## 6-layer stack of WS2 in AbA BcB CaC AbA BcB AbA stacking, stacking listed bottom to top, anions in uppercase
rev-vdW-DF2 results
remark: not checked against measurements
interlayer distance between the facing atomic planes of layers 1 and 2 from the bottom: 3.051 Å
interlayer distance between the facing atomic planes of layers 2 and 3 from the bottom: 3.051 Å
interlayer distance between the facing atomic planes of layers 3 and 4 from the bottom: 3.051 Å
interlayer distance between the facing atomic planes of layers 4 and 5 from the bottom: 3.050 Å
interlayer distance between the facing atomic planes of layers 5 and 6 from the bottom: 3.051 Å

## amorphous Ga-Zn oxide (Ga:Zn = 1:1), O atom (neighbours Ga at 1.79 Å (which has 4 O), Zn at 1.92 Å (4 O), Zn at 2.05 Å (5 O); 2.67 Å from the defect) at interstitial H (charge -1; as H on metal; nearest metals Ga at 1.6 Å, Zn at 1.7 Å, Zn at 2.7 Å, Ga at 2.7 Å and Ga at 3.2 Å)
LAK ΔSCF on r2SCAN geometries results
remark: not checked against measurements; a learned potential made the glass; usually not the lowest form at this charge; includes a lasting rearrangement of the glass; without the cell's charged background, about 0.2 eV higher per unit of positive charge
E_B(O 1s) − ⟨E_B(O 1s, defect-free film)⟩: -0.76 eV